| compound | system | method | remark | zinc-67 quadrupolar coupling C_Q [MHz] | electric-field-gradient (EFG) asymmetry η |
|---|---|---|---|---|---|
| amorphous InGaZnO4 | Zn atom (bonded to 5 O; to 4 O without the defect; 2.62 Å from the defect) at interstitial H (charge -1; as a hydroxyl; nearest metals Ga at 2.6 Å, Zn at 2.6 Å, Zn at 2.8 Å, In at 2.9 Å and In at 3.1 Å) | r2SCAN meta-GGA | such values missed their lab check; a learned potential made the glass; metals trap two of the electrons, and in HSE06 such forms are almost never as stable as charge +1 | 16.7 | 0.70 |